DFT results

ZrW2N3 (Immm, no. 71) by PBEsol → density of states within about 0.4 eV of the Fermi level 0.522 states/eV per atom
Ru8CuAl7 (I4/mmm), +1.5% biaxial strain in the (001) plane by r²SCAN → density of states within about 0.4 eV of the Fermi level 0.812 states/eV per atom, energy relative to the unstrained cell 6.239 meV/atom, mean in-plane stress, positive in tension 4.936 GPa
Al8Mn4Lu (I4/mmm, no. 139), +1.2% shear strain between [110] and [001] by PBEsol → density of states within about 0.4 eV of the Fermi level 0.666 states/eV per atom, energy relative to the unstrained cell 0.540 meV/atom, shear stress 1.023 GPa
CoPtCu (P3m1), on the lattice of CoAgCu by optB88-vdW → density of states within about 0.4 eV of the Fermi level 1.100 states/eV per atom, largest spin moment on one atom 1.794 μB
CuGe2Zn3O6 (P4mm, no. 99), on the lattice of CuGe2Sn3O6 by rev-vdW-DF2 (remark: doubtful) → density of states within about 0.4 eV of the Fermi level 0.150 states/eV per atom, spin polarisation near the Fermi level -2.51 %
Ni2PdCoSi8 (Cm, no. 8) by SCAN → density of states within about 0.4 eV of the Fermi level 0.193 states/eV per atom
Nb5Ge3 (I4/mcm, no. 140), +1% biaxial strain in the (001) plane by PBE → density of states within about 0.4 eV of the Fermi level 0.460 states/eV per atom, energy relative to the unstrained cell 3.544 meV/atom, mean in-plane stress, positive in tension 3.327 GPa
Fe2Sc3Si3 (Cmcm, no. 63), +3.38% shear strain between [100] and [010] by LDA → density of states within about 0.4 eV of the Fermi level 0.646 states/eV per atom, energy relative to the unstrained cell 5.548 meV/atom, shear stress 3.512 GPa